At the hybrid DFT (HSE06) level, scheelite-type potassium metaperiodate (remark: without LO-TO splitting) shows a highest zone-center phonon frequency of 883 cm⁻¹.